{"compound": "silanol-terminated SiO2 (α-cristobalite, (101) face) with 4.9 single ≡Si–OH sites per nm²", "system": "C atom (in C4H10AlO3; bonded to 2 H, C and Al) of the adsorbed product of the step O-AlEt2* + O3 → O-AlEt(OOOEt)* (earlier: AlEt3 monomer binds at O-H and loses Et as C2H6), coverage 0.61 per nm²", "method": "r2SCAN ΔSCF on r2SCAN+rVV10 geometries", "remark": "its lab check passed, but had no case like this; the product may have lower forms", "core-level C 1s binding energy (from the vacuum level of the adsorbate-free surface, calibrated to one measured line) [eV]": 288.94}